Ti₂InAl [I4̄m2, No. 119]
functional: HSE06
remark: doubtful: it includes the strain energy of another functional's geometry
ΔEf: -0.26 eV/atom

In3GaNSb3 [Pm]
functional: PBEsol
lowest Γ-point phonon frequency excluding acoustic modes (imaginary reported as negative): 19.10 cm⁻¹

Cs2SI3ClBr2 [Fmm2]
functional: PBEsol
ΔEf: -0.96 eV/atom

NbVMo [P3m1, No. 156]
functional: HSE06
remark: without LO-TO splitting
highest-frequency Γ mode without LO–TO splitting: 231 cm⁻¹